Calculated properties

the reaction CH3CH* + O* → CH3C* + OH* on Mo(111); r2SCAN+rVV10//rev-vdW-DF2 (remark: not checked against measurements); reaction energy relative to isolated adsorbed species, without coadsorbate interactions: -0.06 eV
CH2NH(ads) → CH2N(ads) + H(ads) on the Ru(0001) surface; rev-vdW-DF2 (remark: not checked against measurements); reaction energy relative to isolated adsorbed species, without coadsorbate interactions: -0.65 eV